[HSE06] InYAl2N4 (space group #156), (0001) biaxial strain, ε_∥ = +3%, ε_⊥ = 0: calculated smallest direct gap = 2.222 eV
[r2SCAN+D3(BJ)] Ta2CrS6 (space group P-31m): atomic volume = 19.3 Å3/atom
[r2SCAN] SnPb14Si (space group R3m): ΔE_f = 0.21 eV/atom
[r2SCAN] Mg3Hg3Se4Te2 (space group #156), 2 GPa (remark: doubtful: the gap is so narrow that the bands may be crossed or inverted): calculated energy gap = 0.02 eV
[HSE06] In2PbMnCl6 (space group R-3): magnetic moment = 0.50 μ_B/atom
[PET-OMat-S (machine-learned potential)] CuGaSeTe (space group #160): compression modulus = 50 GPa
[SCAN+rVV10] C10H6As4S4 (space group #69): ΔE_f = 0.24 eV/atom
[r2SCAN+rVV10] Nb6FeBi2 (space group P-62m): atomic volume = 19.0 Å3/atom